{"compound": "alpha-Al2O3", "space_group": "R-3c", "system": "Be on Al's site, charge +1, spin 1, about C1 symmetry, nucleus: O with 4 Al at 1.88 to 2.02 Å, 2.45 Å from the atom with the most spin", "method": "HSE06 hybrid DFT", "spin-up minus spin-down p occupation in the atom's PAW sphere [electrons]": 0.130}
{"compound": "bare AlN(10-10)", "system": "reacted GeH4 (split into GeH3 (on N) and H (on Al)), coverage 1.08 per nm²", "method": "r²SCAN on r²SCAN+rVV10 geometries", "remark": "other products may be lower", "ΔVL on adsorption with respect to the adsorbate-free substrate [eV]": -0.07}